Calculated properties

compound, method, remark, reaction barrier measured from the adsorbed reactant [eV]
the reaction CH3* → CH2* + H* on Si-terminated hexagonal MoSi2(10-11), r2SCAN+rVV10//rev-vdW-DF2, the same calculation in rev-vdW-DF2 missed its lab check, 0.94